formula; symmetry; case; method; remark; anisotropic ¹⁸⁷Re hyperfine constant b (A∥ = a + 2b) [MHz]
GaN; -; Re-for-Ga substitution, charge +1, spin 1/2, about Cs symmetry, nucleus: Re with 4 N at 1.93 to 2.04 Å, part of the defect and with the most spin; PBEsol on HSE06 geometries; "transition-metal guests' couplings missed their lab check; the orbital term is left out, and may be large"; -205
β-Ga2O3; C2/m; Re on Ga's site, charge +2, spin 1, on the Ga site with 6 O at a mean 2.00 Å, about C1 symmetry, nucleus: Re with 6 O at 1.88 to 2.05 Å, part of the defect and with the most spin; r2SCAN on HSE06 geometries; "transition-metal guests' couplings missed their lab check; the orbital term is left out, and may be large"; 107